PBEsol on HSE06 geometries run on diamond cubic silicon, gold-lithium pair (Au(Si)–Li(i)), charge 0, spin 1, about C3v symmetry, nucleus: Si with 3 Si at 2.35 to 2.36 Å, 1 Au at 2.45 Å and 1 Li at 2.70 Å, 2.45 Å from the atom with the most spin, mean of 3 alike (remark: the ground state is unsure) finished: net spin within the atom's Voronoi cell = 0.193 electrons
PBEsol on HSE06 geometries run on 4H-SiC in P63mc, Mg on Si's site next to vanadium (V, which isn't a vacancy) on Si's site, 4H polytype, charge -2, spin 1/2, on the quasi-cubic site of Si and the quasi-cubic site of Si, about C1 symmetry, nucleus: Si with 4 C at 1.86 to 1.89 Å, 3.07 Å from the atom with the most spin, mean of 2 alike (remark: the isotropic part lacks core polarization) finished: ²⁹Si isotropic hyperfine coupling constant = -46.9 MHz, anisotropic HF interaction constant b for ²⁹Si (defined by A∥ = a + 2b) = -1.63 MHz
rev-vdW-DF2//r²SCAN+rVV10 run on bare Co(0001), reaction MoF6 → MoF5* + F* (dissociative adsorption), 0.84 nm² cell (remark: r2SCAN+rVV10 missed its lab check on barriers; a higher saddle may lie on the way; the saddle covers only a later part of the step; the saddle covers only part of the step) finished: reverse barrier height E_b,rev = 0.28 eV
DFT-r2SCAN run on ordered Hf0.5Zr0.5O2 in Pc, lanthanum-yttrium pair (La(Hf)–Y(Zr)), polar orthorhombic, layer-by-layer Hf/Zr ordering on (001), defect charge 0 (remark: such values missed their lab check, which had only other elements; the frozen core may make Hf's shifts 10 to 20% too large) finished: initial-state shift in Hf 4f core-electron binding energy (ΔCEBE) from its perfect-crystal value, for a single atom 3.0 Å from the defect center = -0.02 eV
PBEsol on HSE06 geometries run on wurtzite zinc oxide, substitutional osmium on the zinc site (Os(Zn)), charge +3, spin 1/2, about Cs symmetry, nucleus: Os with 5 O at 1.79 to 2.07 Å, part of the defect and with the most spin (remark: transition-metal guests' couplings missed their lab check; the orbital term is left out, and may be large; the isotropic part lacks core polarization) finished: ¹⁸⁹Os anisotropic hyperfine parameter b (A_∥ = a + 2b) = -73.3 MHz
transition-state theory on RPBE with r²SCAN+rVV10's prefactor run on isolated Zn adatom on Rh(100) (remark: the same calculation in r2SCAN+rVV10 missed its lab check on barriers) finished: Γ_hop per path in the easiest direction at 25 °C = 12000 s⁻¹, Γ_hop per path in the easiest direction at 100 °C = 640000 s⁻¹, Γ_hop per path in the easiest direction at 250 °C = 5.7e+07 s⁻¹, Γ_hop per path in the easiest direction at 400 °C = 6.9e+08 s⁻¹
LAK on r²SCAN geometries run on amorphous In-Ga-Zn oxide (In:Ga:Zn = 3:1:1), In atom (bonded to 5 O; 2.71 Å from the defect) at interstitial H (charge -1; as H on metal; nearest metals Zn at 1.6 Å, In at 2.0 Å, In at 2.7 Å, Ga at 3.1 Å and In at 3.4 Å) (remark: such values missed their lab check, which had only other elements; a learned potential made the glass; usually not the lowest form at this charge) finished: ¹¹⁵In quadrupole coupling C_Q (eQV_zz/h) = 283 MHz
RPBE run on regular silicon-oxygen bond near the interface of amorphous Al2O3 on amorphous SiO2, 0.4 Å into the amorphous Al2O3 from interface 1, total charge 0, reaction: among the atoms of Si-O + a free H atom, a step that breaks Al-O, Al-O and Al-O and forms Al-O and O-H (remark: one path at one site in one model; not checked against measurements) finished: initial-state energy relative to the neutral site and a free H atom = 0.16 eV, E_final (ref. neutral site + isolated H atom) = 0.99 eV
r²SCAN on HSE06 geometries run on monoclinic hafnium oxide, indium-tantalum pair (In(Hf)–Ta(Hf)), charge -1, spin 1/2, about C1 symmetry, nucleus: O with 3 Hf at 2.12 to 2.27 Å and 1 Ta at 2.18 Å, 2.18 Å from the atom with the most spin finished: ¹⁷O quadrupole coupling constant = 1.14 MHz, net spin within the atom's Voronoi cell = 0.035 electrons
HISS run on beta-gallium oxide, zirconium-vacancy pair (Zr(Ga)–V(O)), mean bond lengths 2.00 Å to the 6 O neighbours of the Ga site and 1.87 Å to the 3 Ga neighbours of the O site, net magnetization 1 μB at charge +2 and 0 μB at charge +1, metastable configuration of charge +2 (remark: one charge is never the lowest (negative U); the pair isn't bound at some charges; such values missed their lab check) finished: reorganization energy in charge state +2, from the optimized geometry of charge state +1 = 1.47 eV, Huang–Rhys factor in charge state +2, starting from the geometry of charge state +1 = 53, ħΩ (charge +2, +2/+1 configuration coordinate) = 24 meV, reorganization energy in charge state +1, from the optimized geometry of charge state +2 = 1.62 eV, Huang–Rhys factor in charge state +1, starting from the geometry of charge state +2 = 48, ħΩ (charge +1, +2/+1 configuration coordinate) = 30 meV
PBEsol ΔSCF on r²SCAN geometries run on wurtzite GaN in P63mc, Be on Ga's site next to F on N's site, charge +1, atom: N with 1 Be at 1.70 Å and 3 Ga at 1.95 to 1.97 Å, 1.7 Å from the defect (remark: such values missed their lab check) finished: N 1s core-level binding energy shift from the defect-free crystal = 0.10 eV
DFT-r2SCAN run on Cu (copper) in Fm-3m, substitutional-interstitial Ir-N pair (Ir on the Cu site), 3.16 Å pair in a 108-site cell, 3 host atoms common to both first shells, N–Cu coordination number 6 finished: shortest N-Cu interatomic distance = 1.92 Å